DFT results

Q: What does DD-r²SCAN give for Ti on Hf's site in HfO2 (Pca21) (net spin 1 μB at charge +1 and 0 μB at charge 0) (remark: the same atoms are lower as another defect)?
A: The ΔQ in the one-dimensional configuration coordinate diagram (+1/0) is 3.33 amu^½ Å and the largest atomic displacement between the +1 and 0 charge states is 0.20 Å.

Task: estimate the hybrid DFT (HSE06) result for Os replacing Si in β-Si<sub>3</sub>N<sub>4</sub> (P6<sub>3</sub>/m) (spin magnetic moments of 2 and 1 μB in charge states +2 and +1, respectively) (remark: the spin is unsure).
Answer: ΔQ in the one-dimensional configuration coordinate diagram (+2/+1) 0.85 amu^½ Å and largest atomic displacement between the +2 and +1 charge states 0.04 Å

Task: estimate the DFT (r2SCAN) result for Na replacing Ga in wurtzite GaN (P6<sub>3</sub>mc) (spin magnetic moments of 2 and 1 μB in charge states 0 and -1, respectively).
Answer: ΔQ in the one-dimensional configuration coordinate diagram (0/-1) 1.02 amu^½ Å and largest atomic displacement between the 0 and -1 charge states 0.06 Å

Task: estimate the hybrid DFT (HSE06) result for a Fe interstitial in low quartz (SiO<sub>2</sub>) (spin magnetic moments of 4 and 3 μB in charge states +2 and +1, respectively).
Answer: ΔQ in the one-dimensional configuration coordinate diagram (+2/+1) 7.04 amu^½ Å and largest atomic displacement between the +2 and +1 charge states 0.76 Å

Task: estimate the hybrid DFT (HSE06) result for S replacing O in indium gallium zinc oxide InGaZnO<sub>4</sub> (P2/m) (cation-ordered structure, O site coordinated by 2 Ga + 2 Zn, average distance 2.03 Å, total magnetic moment 0 μB for q = +2 and 1 μB for q = +1, metastable configuration for q = +2) (remark: one charge is never the lowest (negative U)).
Answer: ΔQ in the one-dimensional configuration coordinate diagram (+2/+1) 8.62 amu^½ Å and largest atomic displacement between the +2 and +1 charge states 0.67 Å

Q: What does hybrid DFT (HSE06) give for a substitutional Zn dopant in c-Si (spin magnetic moments of 2 and 1 μB in charge states 0 and -1, respectively) (remark: the spin is unsure)?
A: The ΔQ in the one-dimensional configuration coordinate diagram (0/-1) is 1.55 amu^½ Å and the largest atomic displacement between the 0 and -1 charge states is 0.11 Å.

Q: What does DFT (r2SCAN) give for the complex formed by Cl replacing C and a vacant C site in 4H-SiC (kk configuration on C sites, total magnetic moment 0 μ_B for q = +3 and 1 μ_B for q = +2, metastable configuration for q = +3)?
A: The ΔQ in the one-dimensional configuration coordinate diagram (+3/+2) is 1.81 amu^½ Å and the largest atomic displacement between the +3 and +2 charge states is 0.26 Å.

Q: What does HISS give for interstitial Ru in α-Al2O3 (R-3c) (net spin 2 μB at charge 0 and 1 μB at charge -1) (remark: the spin is unsure; one charge is never the lowest (negative U))?
A: The ΔQ in the one-dimensional configuration coordinate diagram (0/-1) is 11.33 amu^½ Å and the largest atomic displacement between the 0 and -1 charge states is 0.97 Å.

Task: estimate the HISS result for Cu replacing In in cubic In<sub>2</sub>O<sub>3</sub> (In site in a shell of 6 O, mean radius 2.19 Å, charge states 0 and -1 with net moments of 2 μB and 1 μB respectively, the 0 state being metastable).
Answer: ΔQ in the one-dimensional configuration coordinate diagram (0/-1) 2.55 amu^½ Å and largest atomic displacement between the 0 and -1 charge states 0.28 Å

Q: What does HISS give for B on Ge's site next to a vacancy of Si in zinc-blende SiGe (F-43m) (an ordered alloy, net spin 1 μB at charge 0 and 2 μB at charge -1) (remark: the spin is unsure)?
A: The ΔQ in the one-dimensional configuration coordinate diagram (0/-1) is 3.41 amu^½ Å and the largest atomic displacement between the 0 and -1 charge states is 0.21 Å.

Task: estimate the HISS result for Ni replacing Ga in beta-Ga<sub>2</sub>O<sub>3</sub> (C2/m) (6-fold O-coordinated Ga site, mean distance 2.00 Å, total magnetic moment 1 μB for q = 0 and 2 μB for q = -1).
Answer: ΔQ in the one-dimensional configuration coordinate diagram (0/-1) 2.06 amu^½ Å and largest atomic displacement between the 0 and -1 charge states 0.18 Å